{"compound": "Mo(PF3)6* → Mo(PF3)5* + PF3* on tetragonal MoSi2(112) (Si-terminated) with 1.2 N(CH3)2/nm² preadsorbed", "system": "1.65 nm² cell", "method": "rev-vdW-DF2", "remark": "this method missed its lab check on clean surfaces' barriers", "activation barrier relative to the adsorbed reactant [eV]": 1.31, "TS energy vs. gas-phase reactant [eV]": 0.71, "TS energy shift, covered minus clean surface, gas-referenced [eV]": -0.12}